DFT results

| Formula | Space group | System | Theory | Formation energy of a 5 nm particle, from slabs that a learned potential relaxed and DFT didn't [eV per atom] |
|---|---|---|---|---|
| KNiO2 | #12 | - | r2SCAN+U, with faces that a learned potential relaxed and DFT didn't | -1.183 |
| Lu2Ni2I | #194 | face: (0 0 1) | r2SCAN, with faces that a learned potential relaxed and DFT didn't | -0.514 |
| Li2CoNiAl4 | P4/mmm | face: (0 0 1) | PBEsol, with faces that a learned potential relaxed and DFT didn't | -0.225 |
| Ca3C12BrF | #156 | - | r2SCAN+rVV10, with faces that a learned potential relaxed and DFT didn't | -0.514 |